DFT results

We ran PET-OMat-S (machine-learned potential) on Al2PAs (P3m1) and found that its mean atomic volume is 22 A^3/atom.